| crystal | space group | system | theory | result |
|---|---|---|---|---|
| ordered Ge0.5Sn0.5O2(010) | Cmmm | slab thickness = 13.3 Å | DFT-PBE | theoretical band gap 0.83 eV |
| 1T-TiSe2 | - | two-dimensional (2D) nanosheet, thickness of 3 layers | r2SCAN+D3(BJ) | work function 5.45 eV |
| ZrVC2(10-10) | R-3m | slab thickness = 4.5 Å | DFT-r2SCAN | work function 3.75 eV |
| beta-Si3N4 | - | C at the N position (C_N) (site 2 of 2), x_C = 6.25% | RPBE | net spin moment of the cell 1 μB; largest spin moment on one atom 0.377 μB |